TiCoAl2 [P4/mmm, tetragonal] by PET-OMat-S (machine-learned potential) → minimum optical phonon frequency ω_min at the Γ point (imaginary modes negative) 189.9 1/cm
Ga4Se3S [P63mc, hexagonal], +1.2% isotropic strain within the (0001) plane by SevenNet-0+D3(BJ) (machine-learned potential) → strain energy Es 2.013 meV/atom, half-trace of the in-plane stress tensor (compression negative) 1.099 GPa
Y2S3 [C2/c] by r2SCAN (remark: without LO-TO splitting) → maximum zone-center phonon frequency (no LO-TO splitting) 322 1/cm
InGa7Sb8 [R3m, rhombohedral] by PBEsol → C44 25.67 GPa, isotropic Poisson ratio (VRH) 0.262, empirically estimated Vickers hardness 4.266 GPa, polycrystalline longitudinal sound velocity 3.957 km s⁻¹, polycrystalline transverse sound velocity 2.248 km s⁻¹, elastic-constant Debye temperature TD 241.4 K
AgCuGa2Te3S [Cm], +3% biaxial strain in the (001) plane by r2SCAN+SOC → volume per atom 27.1 Å^3/atom
MgGa2 [R32, rhombohedral] by PBEsol (remark: doubtful) → ωp (basal plane) 9.108 eV, ab-plane ρ × λ 7.691 10⁻¹⁶ Ω m²
Cs2SeF2Cl4 [I4/mmm, tetragonal], +2.25% uniaxial strain parallel to [110] by r2SCAN → static dielectric constant κ 7.2
MgHg3O4 [Cmmm, orthorhombic] by r2SCAN → formation enthalpy -0.85 eV per atom
Cd2Pt3Si [R-3m, rhombohedral] by HISS (remark: without LO-TO splitting) → maximum zone-center phonon frequency (no LO-TO splitting) 320 1/cm
MgZn5S2Se2Te2 [P1, triclinic] by PET-MAD-S 1.6 (machine-learned potential) → G_VRH 26.24 GPa, VRH-averaged elastic modulus E 68.08 GPa, maximum phonon frequency at Γ (simulation cell) 350.1 1/cm, E_mix (ref. Zn3SSeTe and Mg3SSeTe, both Cm) 18.29 meV/atom, isotropic Poisson ratio (VRH) 0.297, polycrystalline longitudinal sound velocity 4.363 km s⁻¹
CrBr2Cl [P1, triclinic] by rVV10 (remark: doubtful) → harmonic mean of the directional hole effective masses 2.536 m_0
SrYAl4 [F-43m, cubic] by r2SCAN → lattice parameter a 8.037 Å, ρ_calc 3.639 g/cm³, average nearest-neighbor distance ⟨dNN⟩ 2.998 Å, mean bond length at the Al site for 6-fold coordination 2.842 Å